## AlO4W (space group C2/m), biaxially strained by +2% in the (001) plane, cell otherwise fixed
r²SCAN results
lowest zone-centre optic mode frequency (negative when imaginary): 148.0 cm⁻¹